amorphous mixed oxide of indium, gallium and zinc in the atomic proportions 3:2:1, O atom (bonded to 1 In and 2 Ga; 2.62 Å from the defect) at an O vacancy (charge +2; the missing O was bonded to 3 In and 1 Ga; nearest metals Ga at 2.1 Å, In at 2.3 Å, In at 2.4 Å, In at 2.8 Å and Zn at 2.9 Å) | LAK on r2SCAN geometries (remark: such values missed their lab check; a learned potential made the glass; includes a lasting rearrangement of the glass) | oxygen-17 quadrupolar coupling C_Q: 4.33 MHz
amorphous mixed oxide of indium, gallium and zinc in the atomic proportions 4:1:1, O atom (bonded to 4 In; 2.80 Å from the defect) at an O vacancy holding two H (charge +2; as one H on metal and a hydroxyl; the missing O was bonded to 4 In; nearest metals In at 2.1 Å, In at 2.2 Å, In at 2.3 Å, In at 2.7 Å and In at 3.6 Å) | r2SCAN (remark: such values missed their lab check; a learned potential made the glass; includes a lasting rearrangement of the glass; the sign means little, as η is near 1) | oxygen-17 quadrupolar coupling C_Q: 3.93 MHz | EFG asymmetry parameter η: 0.92
Ga-Zn-O in the amorphous phase (Ga:Zn at. ratio 2:1), O atom (bonded to 1 Ga and 3 Zn; 3.37 Å from the defect) at interstitial H (charge +1; as a hydroxyl; nearest metals Ga at 2.4 Å, Ga at 2.5 Å, Zn at 2.8 Å, Zn at 2.9 Å and Zn at 3.3 Å) | HSE06 on r2SCAN geometries (remark: such values missed their lab check; a learned potential made the glass; includes a lasting rearrangement of the glass) | oxygen-17 quadrupolar coupling C_Q: 2.64 MHz
low-density amorphous InGaZnO4 (4.75 g/cm³), O atom (bonded to 1 In, 1 Ga and 1 Zn; 2.50 Å from the defect) at an O vacancy (charge 0; the missing O was bonded to 1 In and 2 Ga; nearest metals In at 1.6 Å, Ga at 1.6 Å, Ga at 2.5 Å, Ga at 3.3 Å and Ga at 3.6 Å) | r2SCAN (remark: such values missed their lab check; a learned potential made the glass; includes a lasting rearrangement of the glass) | oxygen-17 quadrupolar coupling C_Q: 5.60 MHz | EFG asymmetry parameter η: 0.22
a-Ga2O3, O atom (bonded to 4 Ga; to 3 Ga without the defect; 2.65 Å from the defect) at interstitial H (charge -1; as a hydroxyl; nearest metals Ga at 2.4 Å, Ga at 2.4 Å, Ga at 2.8 Å, Ga at 3.2 Å and Ga at 3.4 Å) | HSE06 on r2SCAN geometries (remark: such values missed their lab check; a learned potential made the glass; metals trap two of the electrons, and in HSE06 such forms are almost never as stable as charge +1; includes a lasting rearrangement of the glass) | oxygen-17 quadrupolar coupling C_Q: 3.89 MHz
In-Ga-O in the amorphous phase (In:Ga at. ratio 1:2), O atom (bonded to 3 Ga; 1.74 Å from the defect) at an O vacancy (charge 0; the missing O was bonded to 1 In and 2 Ga; nearest metals Ga at 1.4 Å, Ga at 2.0 Å, In at 2.1 Å, Ga at 3.4 Å and Ga at 3.4 Å) | HSE06 on r2SCAN geometries (remark: such values missed their lab check; a learned potential made the glass) | oxygen-17 quadrupolar coupling C_Q: 5.09 MHz
amorphous mixed oxide of indium, gallium and zinc in the atomic proportions 3:1:2, O atom (bonded to 2 In and 1 Zn; 3.22 Å from the defect) at an O vacancy (charge 0; the missing O was bonded to 3 In; nearest metals In at 1.8 Å, In at 1.8 Å, In at 2.1 Å, Ga at 3.6 Å and Zn at 3.7 Å) | LAK on r2SCAN geometries (remark: such values missed their lab check; a learned potential made the glass) | oxygen-17 quadrupolar coupling C_Q: 3.02 MHz
amorphous mixed oxide of indium, gallium and zinc in the atomic proportions 1:1:2, O atom (bonded to 2 In and 2 Zn; 3.91 Å from the defect) at interstitial H (charge +1; as a hydroxyl; nearest metals Zn at 2.2 Å, Zn at 2.4 Å, Zn at 2.5 Å, Ga at 2.5 Å and In at 2.7 Å) | HSE06 on r2SCAN geometries (remark: such values missed their lab check; a learned potential made the glass; the sign means little, as η is near 1) | oxygen-17 quadrupolar coupling C_Q: -1.79 MHz
amorphous mixed oxide of indium, gallium and zinc in the atomic proportions 1:1:4, O atom (bonded to 1 In and 3 Zn at 1.93 to 2.13 Å), defect-free quenched configuration #2 | r2SCAN with semicore states (remark: such values missed their lab check; a learned potential made the glass) | oxygen-17 quadrupolar coupling C_Q: 2.56 MHz
amorphous In-Ga-Zn oxide (In:Ga:Zn = 1:3:6), O atom (bonded to 1 In, 1 Ga and 1 Zn at 1.83 to 2.13 Å), defect-free, quenched sample 1 | r2SCAN with semicore states (remark: such values missed their lab check; a learned potential made the glass) | oxygen-17 quadrupolar coupling C_Q: 5.90 MHz
In-Zn-O in the amorphous phase (In:Zn at. ratio 1:1), O atom (bonded to 3 In and 1 Zn; 2.64 Å from the defect) at an O vacancy holding one H (charge -1; as H on metal; the missing O was bonded to 2 In and 1 Zn; nearest metals In at 1.9 Å, Zn at 2.1 Å, In at 2.2 Å, In at 3.2 Å and Zn at 3.6 Å) | LAK on r2SCAN geometries (remark: such values missed their lab check; a learned potential made the glass; the structure isn't a minimum in HSE06; it may ionize in a larger cell; metals trap two of the electrons, and in HSE06 such forms are almost never as stable as charge +1) | oxygen-17 quadrupolar coupling C_Q: 2.02 MHz
amorphous mixed oxide of indium, gallium and zinc in the atomic proportions 3:1:1, O atom (bonded to 1 In, 2 Ga and 1 Zn; 3.40 Å from the defect) at an O vacancy holding one H (charge +1; as H on metal; the missing O was bonded to 2 In and 1 Zn; nearest metals In at 1.8 Å, Zn at 1.9 Å, In at 2.1 Å, In at 3.3 Å and Zn at 3.4 Å) | r2SCAN (remark: such values missed their lab check; a learned potential made the glass; includes a lasting rearrangement of the glass) | oxygen-17 quadrupolar coupling C_Q: -2.22 MHz | EFG asymmetry parameter η: 0.44
amorphous mixed oxide of indium, gallium and zinc in the atomic proportions 2:1:1, O atom (bonded to 1 In and 2 Ga; 2.74 Å from the defect) at interstitial H (charge -1; as a hydroxyl; nearest metals In at 2.6 Å, In at 2.6 Å, Ga at 2.6 Å, In at 3.0 Å and In at 3.1 Å) | r2SCAN (remark: such values missed their lab check; a learned potential made the glass; it may ionize in a larger cell; metals trap two of the electrons, and in HSE06 such forms are almost never as stable as charge +1; includes a lasting rearrangement of the glass) | oxygen-17 quadrupolar coupling C_Q: 5.06 MHz | EFG asymmetry parameter η: 0.57
amorphous In-Ga-Zn oxide (In:Ga:Zn = 2:2:1), O atom (bonded to 2 In, 1 Ga and 1 Zn; 3.95 Å from the defect) at interstitial H (charge -1; as a hydroxyl; nearest metals Zn at 2.5 Å, Ga at 2.5 Å, In at 2.8 Å, Zn at 2.8 Å and In at 3.0 Å) | r2SCAN (remark: such values missed their lab check; a learned potential made the glass; metals trap two of the electrons, and in HSE06 such forms are almost never as stable as charge +1) | oxygen-17 quadrupolar coupling C_Q: -2.76 MHz | EFG asymmetry parameter η: 0.61
a-In2O3, O atom (bonded to 3 In at 2.09 to 2.21 Å), defect-free quenched configuration #3 | LAK on r2SCAN geometries (remark: such values missed their lab check; a learned potential made the glass) | oxygen-17 quadrupolar coupling C_Q: 6.05 MHz
In-Zn-O in the amorphous phase (In:Zn at. ratio 5:1), O atom (bonded to 3 In; 3.63 Å from the defect) at an O vacancy (charge +2; the missing O was bonded to 3 In and 1 Zn; nearest metals Zn at 2.5 Å, In at 2.6 Å, In at 2.7 Å, In at 2.7 Å and In at 3.0 Å) | HSE06 on r2SCAN geometries (remark: such values missed their lab check; a learned potential made the glass) | oxygen-17 quadrupolar coupling C_Q: 5.72 MHz
amorphous In-Ga-Zn oxide (In:Ga:Zn = 1:3:2), O atom (bonded to 1 In, 1 Ga and 2 Zn; 3.42 Å from the defect) at interstitial H (charge -1; as a hydroxyl; nearest metals Zn at 2.4 Å, In at 2.7 Å, In at 2.8 Å, Ga at 2.8 Å and Ga at 3.0 Å) | LAK on r2SCAN geometries (remark: such values missed their lab check; a learned potential made the glass; it may ionize in a larger cell; metals trap two of the electrons, and in HSE06 such forms are almost never as stable as charge +1) | oxygen-17 quadrupolar coupling C_Q: 1.18 MHz
Ga-Zn-O in the amorphous phase (Ga:Zn at. ratio 5:1), O atom (bonded to 2 Ga and 1 Zn; 3.34 Å from the defect) at interstitial H (charge +1; as a hydroxyl; nearest metals Ga at 2.3 Å, Ga at 2.4 Å, Ga at 2.5 Å, Ga at 2.5 Å and Ga at 3.1 Å) | r2SCAN (remark: such values missed their lab check; a learned potential made the glass) | oxygen-17 quadrupolar coupling C_Q: 5.20 MHz | EFG asymmetry parameter η: 0.68
amorphous mixed oxide of indium, gallium and zinc in the atomic proportions 10:1:1, O atom (bonded to 4 In; 2.69 Å from the defect) at interstitial H (charge -1; as H on metal; nearest metals In at 1.8 Å, In at 2.7 Å, In at 2.7 Å, In at 3.1 Å and In at 3.1 Å) | LAK on r2SCAN geometries (remark: such values missed their lab check; a learned potential made the glass; usually not the lowest form at this charge) | oxygen-17 quadrupolar coupling C_Q: 1.93 MHz